When a neutral Si vacancy in tetragonal WSi2 in I4/mmm (27-atom cell, W-rich) is calculated with PET-OMat-S (machine-learned potential), the formation energy E_f is 1.74 eV.
We ran LDA on neutral interstitial tin (Sn(i)) in ordered Sn0.125Si0.875 in R3m (32-site supercell) and found that its theoretical ε(lowest unoccupied) − ε(highest occupied) is 0.000 eV.
When the neutral oxygen vacancy (V(O)) in BaHfO2S in P4mm (30-atom supercell, referenced to the pure elements) is calculated with r²SCAN (remark: doubtful: it includes the strain energy of another functional's geometry), the formation energy E_f is 6.98 eV.
When zinc-blende CdSe is calculated with bond-order (force field), the incompressibility is 53 GPa. In the lab, CdSe (P63mc) shows a bulk modulus of 53.2 GPa (ultrasonics).
We ran GGA-PBEsol on the (0001) D024 HfPd3 surface (20.9 Å thick film) and found that its near-Fermi-level density of states (DOS, window half-width ≈ 0.2 eV) is 0.141 states/eV per atom.
We ran GGA-PBE on a two-dimensional (2D) nanosheet of Bi6Te5SSe3 (remark: doubtful) and found that its ionisation energy is 5.94 eV.
When the (10-10) MnFeTe2 surface in P-3m1 (7.2 Å thick film) is calculated with GGA-PBE (remark: doubtful), the near-Fermi-level density of states (DOS, window half-width ≈ 0.2 eV) is 0.703 states/eV per atom and the spin polarisation near the Fermi level is 3.01 %.
We ran GGA-PBEsol on the (100) BiAs surface in C2/m (3.6 Å thick film) (remark: doubtful) and found that its near-Fermi-level density of states (DOS, window half-width ≈ 0.2 eV) is 0.088 states/eV per atom.